The reaction triazole* → triazole at a full inhibitor layer of 1,2,4-triazole (bound by triazole + OH* → C2H2N3* + H2O; 2.7 per nm²) on amorphous Al2O3 surface with an OH density of 7.2 nm⁻² (supercell area of 1.11 nm²) was studied in optB88-vdW//r2SCAN+rVV10 (remark: r2SCAN+rVV10 missed its lab check on layers' densities and losses; one patch of a glass that a learned potential made; the saddle may be that of another motion; the slab has a lower form), where its activation energy barrier equals 0.88 eV.

Within HSE06-D3(BJ)//r2SCAN+rVV10, the reaction H2(g) + CH3* → H* + CH4(g) (exchange with a surface group; the molecule's H atom bonds to the surface group's C atom, and the rest of the molecule stays on the surface) at a surface Ga atom on otherwise clean GaAs(001)-c(4×4)α (a neighbouring As bears H, the dimer is the middle one of its block, 1.28 nm² cell) (remark: not checked against measurements) is found to have a ΔE_ads before reaction (negative if bound) of -0.07 eV, an E(separated products) − E(separated reactants) of -0.30 eV, an energy of reaction from isolated reactants to adsorbed products, before any product desorbs of -0.50 eV and a desorption energy of the gas-phase product of 0.20 eV.

hexafluorobutadiene adsorbed on Si(111), with one CH3 on each top Si atom (0.87 intact molecules per nm²) was studied in r2SCAN+rVV10, where its shortest non-bonded adsorbate F to surface H distance equals 2.61 angstrom.

Hafnium-site lanthanum in monoclinic hafnia [P2_1/c, #14] (net magnetization 3 μB (q = +2), 2 μB (q = +1)) was studied in DD-r2SCAN (remark: the same atoms are lower as another defect; the host also self-traps holes; such values missed their lab check), where its vertical valence-band-to-defect transition energy, initial charge +2 equals 2.10 eV.